{"compound": "La2SiO4Se", "space_group": "Pbcm", "method": "r2SCAN+U, at the ground state's structure", "estimated energy of the trivalent cerium 5d state below the bottom of the conduction band [eV]": 0.63}